Calculated properties

With DD-PBE0, we obtain for missing oxygen atom in amorphous In-Nb oxide with an In-to-Nb atomic ratio of 5:1 (remark: a learned potential made the glass; leaves out levels buried in the valence band; some of its traps are shallow in r2SCAN, and may ionise in a larger cell) a standard deviation over sites of the occupied Kohn-Sham defect level, charge 0 of 0.36 eV.